Calculated properties

DFT-r2SCAN predicts that hydrogen impurity at the CSL Σ9 (114)[1-10] symmetric tilt boundary in fcc copper (1 solute atom per 1.08 nm²) (remark: not checked against measurements) has a surface segregation energy from an interstitial site in bulk Cu, solute at its most stable site on either fracture surface (negative if bound) of -0.77 eV.